First-principles data

- C_Si + H near the 4H-SiC/SiO2 interface (polar faces), 1.4 Å into the 4H-SiC from interface 2, the C face, (000-1), of 4H-SiC against SiO2: TASK (remark: one site in one model; a metastable level in HSE06; includes a wider rearrangement of the stack; its depth differs with its charge; the same calculation in HSE06 missed its lab check) ε(+3/+2) − E_VBM, 4H-SiC 0.97 eV